crystal, symmetry, case, theory, remark, result
hexagonal lanthanum oxide, #164, "interstitial Co diffusion, path: the lowest for long-range travel within one plane, charge +1", HSE06, the supercell may bias an open shell's anisotropy; not checked against measurements, "slope of migration energy vs. tensile biaxial strain in the (001) plane -69 meV/%; smallest signed change in migration barrier per unit tensile strain over all orientations, uniaxial stress along [100] -42 meV/%; (∂Em/∂ε)_max over orientations, uniaxial stress along [100], tension positive 43 meV/%"
rutile GeO2, P42/mnm, "V migration by the interstitial mechanism, path: the lowest for long-range travel along one line, charge +3", PBEsol, the supercell may bias an open shell's anisotropy; not checked against measurements, "slope of migration energy vs. tensile biaxial strain in the (001) plane -58 meV/%; change in migration barrier per unit tensile strain, uniaxial stress along [100] -14 meV/%"